First-principles data

DFT-PBE run on LuTiO3Cl (C2/m), -0.8% biaxial strain in the (010) plane finished: elastic strain energy = 1.081 meV per atom, average in-plane normal stress (+ tensile, − compressive) = -1.284 GPa
WC run on ordered W0.5Mo0.5 (Cmmm), -3.6% biaxial strain in the (001) plane, other dimensions held finished: softest optical mode frequency at q = 0 (negative if unstable) = 158.7 1/cm
MACE-MPA-0 (machine-learned potential) run on ordered Si0.5Sn0.5 (P6_3mc) finished: atomic volume = 27.3 Å³ per atom
DFT (LDA) run on NbMo (Pm-3m) finished: bulk modulus B_0 = 243 GPa
PBE+U run on Tl2Mn2O7 (Fd-3m) finished: atomic volume = 11.6 Å³ per atom
DFT-PBEsol run on In3As2Sb (Cm), Cm order with 50% unlike pairs finished: a = 22.90 angstrom, b-axis lattice constant = 4.410 angstrom, length of lattice vector c = 7.638 angstrom, ρ = 5.627 g/cm^3, mean distance to the closest neighbouring atom = 2.665 angstrom, conventional unit-cell parameter β = 109.5 °
DFT-r2SCAN run on GeZr2TiO8 (P-4m2), on the lattice of HfZr2TiO8 finished: hole effective mass (harmonic mean over directions) = 1.858 m0
PBE+D3(BJ) run on ordered AuBr0.5I0.5 (Amm2), +1% biaxial strain in the (010) plane finished: N(E_F) = 0.084 states/eV per atom, elastic strain energy = 1.891 meV per atom, average in-plane normal stress (+ tensile, − compressive) = 1.040 GPa